compound	space group	theory	⟨q_Bader⟩(Cs) [e]	⟨q_Bader⟩(Pa) [e]	⟨q_Bader⟩(Pu) [e]	⟨q_Bader⟩(Te) [e]
Cs3PaPu2Te6	C2/m	r2SCAN+rVV10	0.76	1.92	1.53	-1.21